compound & symmetry & system & theory & DOS near EF (about ±0.4 eV) [states/eV per atom] \\
\hline
antifluorite PbMg2 & - & magnesium-site gold (AuMg), 1 out of 16 & HSE06 hybrid DFT & 0.138 \\
Mg4Pd5Sn6 & Cm & Al substituting for Mg (site 3 of 4), 1 in 12 & DFT (PBEsol) & 0.387 \\